Computed values

r²SCAN predicts that rhombohedral BaAu6Zn [R-3m, rhombohedral] (remark: metallic, and in good metals electrons carry most of the heat) has a K/μ of 4.79, a longitudinal wave velocity of 2.92 km/s, a shear-wave speed cs of 1.18 km/s, a Debye velocity of 1.34 km/s, a Debye temp. of 141 K and a minimum lattice thermal conductivity κ_min of 0.37 W m-1 K-1. r2SCAN+rVV10 gives C4H12BrP [P63mc] a K/μ of 5.51, a longitudinal wave velocity of 2.63 km/s, a shear-wave speed cs of 1.00 km/s, a Debye velocity of 1.14 km/s, a Debye temp. of 151 K and a minimum lattice thermal conductivity κ_min of 0.51 W m-1 K-1. r²SCAN predicts that tetragonal Mg2AgIn [P4/mmm, tetragonal] (remark: metallic, and in good metals electrons carry most of the heat) has a K/μ of 3.98, a longitudinal wave velocity of 3.62 km/s, a shear-wave speed cs of 1.57 km/s, a Debye velocity of 1.77 km/s, a Debye temp. of 194 K and a minimum lattice thermal conductivity κ_min of 0.51 W m-1 K-1. r²SCAN gives monoclinic Sr2P2S6 [P21/c, monoclinic] a K/μ of 1.91, a longitudinal wave velocity of 4.30 km/s, a shear-wave speed cs of 2.38 km/s, a Debye velocity of 2.66 km/s, a Debye temp. of 273 K and a minimum lattice thermal conductivity κ_min of 0.60 W m-1 K-1. r²SCAN predicts that CdO [F-43m] has a K/μ of 6.93, a longitudinal wave velocity of 4.43 km/s, a shear-wave speed cs of 1.54 km/s, a Debye velocity of 1.75 km/s, a Debye temp. of 205 K and a minimum lattice thermal conductivity κ_min of 0.65 W m-1 K-1. Experiment gives CdO (NaCl type, Fm-3m) a Debye temperature of 255 K (298 K, diffraction, X-ray Debye-Waller factors). r²SCAN predicts that TlBi2O4Br [P4/mmm] has a K/μ of 3.40, a longitudinal wave velocity of 3.31 km/s, a shear-wave speed cs of 1.52 km/s, a Debye velocity of 1.71 km/s, a Debye temp. of 196 K and a minimum lattice thermal conductivity κ_min of 0.52 W m-1 K-1. r²SCAN predicts that orthorhombic MnInCrS4 [Imma, orthorhombic] has a K/μ of 2.40, a longitudinal wave velocity of 5.49 km/s, a shear-wave speed cs of 2.84 km/s, a Debye velocity of 3.18 km/s, a Debye temp. of 347 K and a minimum lattice thermal conductivity κ_min of 0.84 W m-1 K-1. r²SCAN gives monoclinic HfZr6In5 [P2/m, monoclinic] (remark: metallic, and in good metals electrons carry most of the heat) a K/μ of 2.46, a longitudinal wave velocity of 4.36 km/s, a shear-wave speed cs of 2.24 km/s, a Debye velocity of 2.50 km/s, a Debye temp. of 266 K and a minimum lattice thermal conductivity κ_min of 0.62 W m-1 K-1. r²SCAN predicts that orthorhombic YSc2Al [Immm, orthorhombic] (remark: metallic, and in good metals electrons carry most of the heat) has a K/μ of 1.46, a longitudinal wave velocity of 5.75 km/s, a shear-wave speed cs of 3.44 km/s, a Debye velocity of 3.81 km/s, a Debye temp. of 391 K and a minimum lattice thermal conductivity κ_min of 0.84 W m-1 K-1. r²SCAN predicts that rhombohedral Cu4GeP10 [R3m, rhombohedral] has a K/μ of 1.02, a longitudinal wave velocity of 5.78 km/s, a shear-wave speed cs of 3.77 km/s, a Debye velocity of 4.13 km/s, a Debye temp. of 469 K and a minimum lattice thermal conductivity κ_min of 1.1 W m-1 K-1. r²SCAN gives monoclinic La4Co4Ga [C2/m, monoclinic] (remark: metallic, and in good metals electrons carry most of the heat) a K/μ of 3.84, a longitudinal wave velocity of 3.19 km/s, a shear-wave speed cs of 1.40 km/s, a Debye velocity of 1.58 km/s, a Debye temp. of 168 K and a minimum lattice thermal conductivity κ_min of 0.42 W m-1 K-1. r²SCAN predicts that FeNi4Pt4 [I4/mmm] (remark: metallic, and in good metals electrons carry most of the heat) has a K/μ of 2.28, a longitudinal wave velocity of 4.93 km/s, a shear-wave speed cs of 2.60 km/s, a Debye velocity of 2.90 km/s, a Debye temp. of 368 K and a minimum lattice thermal conductivity κ_min of 1.0 W m-1 K-1. r²SCAN gives Zr2TiPt4Sb4 [I-42m] a K/μ of 2.39, a longitudinal wave velocity of 4.44 km/s, a shear-wave speed cs of 2.30 km/s, a Debye velocity of 2.57 km/s, a Debye temp. of 271 K and a minimum lattice thermal conductivity κ_min of 0.63 W m-1 K-1. r2SCAN+rVV10 predicts that Bi3As [R3m] (remark: metallic, and in good metals electrons carry most of the heat) has a K/μ of 2.19, a longitudinal wave velocity of 2.61 km/s, a shear-wave speed cs of 1.39 km/s, a Debye velocity of 1.55 km/s, a Debye temp. of 146 K and a minimum lattice thermal conductivity κ_min of 0.30 W m-1 K-1. r²SCAN gives rhombohedral CaMg2Co9 [R-3m, rhombohedral] (remark: metallic, and in good metals electrons carry most of the heat) a K/μ of 2.42, a longitudinal wave velocity of 5.43 km/s, a shear-wave speed cs of 2.81 km/s, a Debye velocity of 3.14 km/s, a Debye temp. of 392 K and a minimum lattice thermal conductivity κ_min of 1.1 W m-1 K-1. r²SCAN predicts that Co3Ni13 [Amm2] (remark: metallic, and in good metals electrons carry most of the heat) has a K/μ of 2.55, a longitudinal wave velocity of 6.02 km/s, a shear-wave speed cs of 3.06 km/s, a Debye velocity of 3.43 km/s, a Debye temp. of 465 K and a minimum lattice thermal conductivity κ_min of 1.4 W m-1 K-1. r2SCAN+rVV10 gives tetragonal MgHg2Cd2Te5 [I-4m2, tetragonal] a K/μ of 3.14, a longitudinal wave velocity of 3.10 km/s, a shear-wave speed cs of 1.47 km/s, a Debye velocity of 1.65 km/s, a Debye temp. of 151 K and a minimum lattice thermal conductivity κ_min of 0.32 W m-1 K-1. r²SCAN predicts that orthorhombic VW2B4 [Immm, orthorhombic] (remark: metallic, and in good metals electrons carry most of the heat) has a K/μ of 1.49, a longitudinal wave velocity of 7.25 km/s, a shear-wave speed cs of 4.32 km/s, a Debye velocity of 4.78 km/s, a Debye temp. of 677 K and a minimum lattice thermal conductivity κ_min of 2.0 W m-1 K-1. r²SCAN predicts that hexagonal BeO [P63/m, hexagonal] has a K/μ of 1.70, a longitudinal wave velocity of 11.2 km/s, a shear-wave speed cs of 6.44 km/s, a Debye velocity of 7.15 km/s, a Debye temp. of 1060 K and a minimum lattice thermal conductivity κ_min of 3.3 W m-1 K-1. As measured, BeO (P63mc) has a transverse speed of sound of 7.3 km/s and a Debye temperature of 1173 K (approximate). As measured, BeO (wurtzite, P63mc) has a longitudinal speed of sound of 12.391 km/s (298 K, Hill average of single-crystal elastic constants, ultrasonic pulse). r²SCAN predicts that rhombohedral Ni5Cu3 [R-3m, rhombohedral] (remark: metallic, and in good metals electrons carry most of the heat) has a K/μ of 2.38, a longitudinal wave velocity of 5.78 km/s, a shear-wave speed cs of 3.00 km/s, a Debye velocity of 3.36 km/s, a Debye temp. of 452 K and a minimum lattice thermal conductivity κ_min of 1.3 W m-1 K-1. r²SCAN gives tetragonal Yb2SnGe2 [P4/mbm, tetragonal] (remark: metallic, and in good metals electrons carry most of the heat) a K/μ of 1.82, a longitudinal wave velocity of 3.42 km/s, a shear-wave speed cs of 1.92 km/s, a Debye velocity of 2.14 km/s, a Debye temp. of 224 K and a minimum lattice thermal conductivity κ_min of 0.50 W m-1 K-1. r2SCAN+rVV10 predicts that La4GeBi2 [I-42d] (remark: metallic, and in good metals electrons carry most of the heat) has a K/μ of 1.77, a longitudinal wave velocity of 3.40 km/s, a shear-wave speed cs of 1.93 km/s, a Debye velocity of 2.14 km/s, a Debye temp. of 200 K and a minimum lattice thermal conductivity κ_min of 0.40 W m-1 K-1. r²SCAN predicts that tetragonal Sc4MgPd5 [P4/mmm, tetragonal] (remark: metallic, and in good metals electrons carry most of the heat) has a K/μ of 2.86, a longitudinal wave velocity of 4.94 km/s, a shear-wave speed cs of 2.41 km/s, a Debye velocity of 2.71 km/s, a Debye temp. of 311 K and a minimum lattice thermal conductivity κ_min of 0.81 W m-1 K-1. r²SCAN predicts that orthorhombic In2TiO5 [Cmcm, orthorhombic] has a K/μ of 3.10, a longitudinal wave velocity of 6.61 km/s, a shear-wave speed cs of 3.14 km/s, a Debye velocity of 3.53 km/s, a Debye temp. of 444 K and a minimum lattice thermal conductivity κ_min of 1.3 W m-1 K-1.